With AM05, we obtain for Hf4Zr2S3 (space group P-1) a density of states within about 0.4 eV of the Fermi energy of 0.372 states/eV per atom. Calculations on Ti-site Sn (SnTi) (14-fold site) in Ti4GeN2 (space group Cmcm) (1 in 24) with HSE06 hybrid DFT yield a density of states within about 0.4 eV of the Fermi energy of 0.369 states/eV per atom. Calculations on Pt2Cu3Al4 (space group P2/m) with GGA-PBEsol yield a density of states within about 0.4 eV of the Fermi energy of 0.348 states/eV per atom. Calculations on B1 HfN with WC yield a density of states within about 0.4 eV of the Fermi energy of 0.303 states/eV per atom. With DFT-LDA, we obtain for CaPdAs (space group Amm2) a density of states within about 0.4 eV of the Fermi energy of 0.456 states/eV per atom. With r2SCAN+SOC, we obtain for Nb-site Ti (TiNb) in Sc2NbZn (space group P4/mmm) (1 in 8) (remark: doubtful: the average over energy may be far from the value at the Fermi level itself, and can even change the other way) a density of states within about 0.4 eV of the Fermi energy of 0.853 states/eV per atom. With r2SCAN+rVV10, we obtain for Al-site Cd (CdAl) (next to 6 Al, 3 Co, 2 Rh and 3 Ru) in RuRhCoAl3 (space group P3m1) (1 in 18) a density of states within about 0.4 eV of the Fermi energy of 0.296 states/eV per atom. With GGA-PBEsol, we obtain for Mn3AlTe6 (space group P1) a density of states within about 0.4 eV of the Fermi energy of 0.633 states/eV per atom, a spin polarisation near the Fermi level of -14.27 % and a maximum site-projected spin moment of 3.478 Bohr magnetons.